DFT results

| Crystal | System | Method | Remark | Result |
|---|---|---|---|---|
| bare m-WO3(001) surface | ordered monolayer of the carboxylic acid C8H8O2 (R-COOH → RCOO* + H*, R = benzyl, H* on a surface anion), 2-molecule cell, 3.69 molecules/nm² | rev-vdW-DF2 | protons moved, so the layer isn't quite the equation's product | average number of bonds between adsorbate and surface, N_b 1 per molecule; mean d(O_mol–W_surf) 2.25 angstrom |
| bare Cu(100) | ordered monolayer of the amine C6H7N (R-NH2 → RNH2*, R = phenyl), 3.94 molecules per nm², 2 per cell | rev-vdW-DF2 | not every molecule is bonded to the surface | average number of bonds between adsorbate and surface, N_b 0.5 per molecule; adsorbate–surface N–Cu bond length 2.17 angstrom |